According to DFT (PBEsol), trigonal La2Pt3PdSn2 (P3m1) has a DOS within ~0.2 eV of EF of 0.551 states/eV per atom.
According to hybrid DFT (HSE06), tetragonal TiFe3Al2 (P4/mmm) has a DOS within ~0.2 eV of EF of 0.213 states/eV per atom, a spin polarization near EF of -34.08 % and a largest on-site spin moment of 2.399 μB.
According to MVS, a (110) film of ZrNi2Ga (about 8 Å thick, with In for the outermost Ga) has a DOS within ~0.2 eV of EF of 0.621 states/eV per atom.
According to HSE03, a sheet of Ag2TcBr6 (R-3) (2 layers) has a DOS within ~0.2 eV of EF of 0.820 states/eV per atom.
According to SOGGA, orthorhombic Mn2Pt6Ni (Fmmm) (remark: not the ground state) has a DOS within ~0.2 eV of EF of 0.936 states/eV per atom, a spin polarization near EF of 41.84 % and a largest on-site spin moment of 3.335 μB.
At the HISS level, the (10-10) surface of CoAl5 (P-3m1) (12.1 Å film) shows a DOS within ~0.2 eV of EF of 0.305 states/eV per atom, a spin polarization near EF of -7.97 % and a largest on-site spin moment of 1.793 μB.
At the DFT (PBEsol) level, the (110) surface of CrTiZrN3 (I4mm) (6.5 Å film) shows a DOS within ~0.2 eV of EF of 0.283 states/eV per atom, a spin polarization near EF of 2.85 % and a largest on-site spin moment of 2.480 μB.
According to vdW-DF3-opt1, orthorhombic Zr2Ta2MoC5 (Imm2) has a DOS within ~0.2 eV of EF of 0.339 states/eV per atom.
According to DFT (PBEsol), tetragonal HfGeS (P4/nmm) has a DOS within ~0.2 eV of EF of 0.174 states/eV per atom.
According to DFT-LDA, the (001) surface plane of monoclinic IrNiO4 (P2/c) (film thickness 5.0 Å) has a DOS within ~0.2 eV of EF of 0.721 states/eV per atom and a largest on-site spin moment of 0.013 μB.
At the DFT-LDA level, the (110) surface of CoNi2Cu2Al5 (P4mm) (8.2 Å film) shows a DOS within ~0.2 eV of EF of 0.460 states/eV per atom and a largest on-site spin moment of 0.009 μB.
At the DFT (PBEsol) level, the (10-10) surface plane of trigonal Ti3Co2Cu (P-3m1) (film thickness 3.6 Å) shows a DOS within ~0.2 eV of EF of 1.185 states/eV per atom and a largest on-site spin moment of 0.000 μB.